Simulation summary

DFT-r2SCAN predicts that FeAlAm3S7 (P63) has a 3p orbital population per S atom (occupied states) of 4.6 and a centre of gravity of the occupied S 3p states with respect to the Fermi energy of -2.94 eV.